Simulation summary

crystal	space group	case	theory	remark	result
C15b ZrNi₅	-	-	LDA	doubtful	net moment 0.11 μB/atom
Co₂Cu	I4/mcm, #140	at p = 9 GPa	PBE	-	change in volume -4.828 %
Mg3PdCu8	P-4m2	+6.75% shear strain between [100] and [001]	MACE-MPA-0 (machine-learned potential)	-	energy relative to the unstrained cell 10.26 meV/atom; shear stress 3.437 GPa
Sc5N4P	R-3m	+4.5% biaxial strain in the (11-20) plane, other dimensions held	MACE-MPA-0 (machine-learned potential)	-	energy relative to the unstrained cell 56.12 meV/atom; mean in-plane stress, positive in tension 14.14 GPa
ordered Ba₀.₅Sr₀.₅ZrO₃	Amm2, #38	+3.6% (001) biaxial strain, out-of-plane dimension fixed	SevenNet-0 (machine-learned potential)	-	energy relative to the unstrained cell 39.61 meV/atom; mean in-plane stress, positive in tension 10.71 GPa
ordered HfS₁.₅Te₀.₅	P3m1, #156	-	HSEsol	-	calculated band gap 0.00 eV
Co₁₁Pd₃	P3m1, #156	+2.4% (0001) biaxial strain, out-of-plane dimension fixed	PBEsol	-	density of states within about 0.4 eV of the Fermi level 0.968 states/eV per atom; spin polarisation near the Fermi level -65.36 %; largest spin moment on one atom 1.901 μB; mean in-plane stress, positive in tension 11.31 GPa
GaAl₂B₃N₆	P3m1, #156	applied [112̄0]–[11̄00] shear of +3%	mBJ	-	hole mass (harmonic mean over directions) 0.801 m_e